* MoP (space group P-6m2), +3% biaxial strain in the (10-10) plane: GGA-PBEsol bulk resistivity at room temperature 13 uOhm cm
* zinc-blende ZnS, +1.2% (001) biaxial strain: GGA-PBE E(ε) − E(0) 1.349 meV/atom, mean in-plane stress (negative in compression) 1.029 GPa
* AlIn3Sb4 (space group P-43m): LDA formation enthalpy -0.1 eV/atom
* RuW2MoC4 (space group Pmm2), constrained to the TaW2MoC4 lattice: GGA-PBE calculated energy band gap 0.0 eV